DFT results

With transition-state theory on r2SCAN+rVV10, we obtain for (cyclopentadienyl)tris(dimethylamido)hafnium adsorbed on a full inhibitor layer of butanethiol (bound by BuSH → C4H9* + S* + ½ H2; 2.7 per nm²), less one molecule per cell, on clean tungsten (110) surface (at a gas pressure of 10 Pa, in a 1.48 nm² simulation cell) (remark: not checked against measurements; with estimated vibrations) a log₁₀ of the equilibrium fractional surface coverage of the undissociated molecule at 250 °C, reactions excluded of -6.6.

Calculations on tetrakis(dimethylamido)hafnium adsorbed on a full inhibitor layer of acetylacetone (enol) (bound by Hacac → C5H7O2* + ½ H2; 2.5 per nm²), less one molecule per cell, on bare Ru(0001) (1.57 nm² cell, gas at 10 Pa) with transition-state theory on optB88-vdW//r2SCAN+rVV10 (remark: not checked against measurements; with estimated vibrations) yield a log₁₀ of the equilibrium fractional surface coverage of the undissociated molecule at 250 °C, reactions excluded of -5.5.

With transition-state theory on r2SCAN+rVV10, we obtain for pentakis(dimethylamido)tantalum adsorbed on amorphous Si3N4 with 4.3 NH2 and 4.3 NH per nm² (1.16 nm² cell, gas at 10 Pa) (remark: not checked against measurements; one patch of a glass that a learned potential made; the slab has a lower form) a log₁₀ of the equilibrium fractional surface coverage of the undissociated molecule at 250 °C, reactions excluded of -5.9.

With transition-state theory on rev-vdW-DF2//r2SCAN+rVV10, we obtain for tricarbonyl(trimethylenemethane)ruthenium adsorbed on a full inhibitor layer of tris(dimethylamino)(methyl)silane (bound by SiMe(NMe2)3 + H* → SiC5H15N2* + C2H7N; 1.4 per nm²) on amorphous SiO2 with 4.1 OH per nm² (1.45 nm² cell, gas at 10 Pa) (remark: not checked against measurements; one patch of a glass that a learned potential made; the slab has a lower form; with estimated vibrations) a log₁₀ of the equilibrium fractional surface coverage of the undissociated molecule at 250 °C, reactions excluded of -8.8.

Calculations on MoOCl4 adsorbed on a full inhibitor layer of butylphosphonic acid (bound by BuPO3H2 → PC4H10O3* + ½ H2; 5.9 per nm²), less one molecule per cell, on clean molybdenum (110) surface (at a gas pressure of 10 Pa, in a 1.54 nm² simulation cell) with transition-state theory on rev-vdW-DF2//r2SCAN+rVV10 (remark: not checked against measurements; each molecule is taken to wait as the bound ion; the adsorbed precursor is ionized, so this holds only at about one per cell; the reference layer relaxed to a lower form; with estimated vibrations) yield a log₁₀ of the equilibrium fractional surface coverage of the undissociated molecule at 400 °C, reactions excluded of 0.0.

With transition-state theory on r2SCAN+rVV10, we obtain for HfCl4 adsorbed on amorphous Al2O3 surface with an OH density of 7.2 nm⁻² (at a gas pressure of 10 Pa, in a 1.11 nm² simulation cell) (remark: not checked against measurements; includes a surface proton's move; one patch of a glass that a learned potential made; the slab has a lower form) a log₁₀ of the equilibrium fractional surface coverage of the undissociated molecule at 250 °C, reactions excluded of 0.0.

With transition-state theory on rev-vdW-DF2//r2SCAN+rVV10, we obtain for dicarbonyl(methylcyclopentadienyl)(nitrosyl)molybdenum adsorbed on a full inhibitor layer of acetic acid (bound by AcOH → C2H3O2* + ½ H2; 5.6 per nm²), less one molecule per cell, on bare TiN(100) slab (at a gas pressure of 10 Pa, in a 1.78 nm² simulation cell) (remark: not checked against measurements; its electronic state is in doubt; with estimated vibrations) a log₁₀ of the equilibrium fractional surface coverage of the undissociated molecule at 250 °C, reactions excluded of -6.8.

Calculations on tricarbonyl(trimethylenemethane)ruthenium adsorbed on a full inhibitor layer of ethanethiol (bound by EtSH → C2H5S* + ½ H2; 6.1 per nm²), less one molecule per cell, on clean copper (111) surface (at a gas pressure of 10 Pa, in a 1.48 nm² simulation cell) with transition-state theory on r2SCAN+rVV10 (remark: not checked against measurements; with estimated vibrations) yield a log₁₀ of the equilibrium fractional surface coverage of the undissociated molecule at 250 °C, reactions excluded of -9.4.

Calculations on MoCl5 adsorbed on a full inhibitor layer of butanethiol (bound by BuSH + OH* → C4H9S* + H2O; 4.1 per nm²), less one molecule per cell, on amorphous MoO3 with 4.1 OH/nm² (model of the native oxide on Mo) (at a gas pressure of 10 Pa, in a 1.46 nm² simulation cell) with transition-state theory on optB88-vdW//r2SCAN+rVV10 (remark: not checked against measurements; one patch of a glass that a learned potential made; with estimated vibrations) yield a log₁₀ of the equilibrium fractional surface coverage of the undissociated molecule at 400 °C, reactions excluded of -6.0.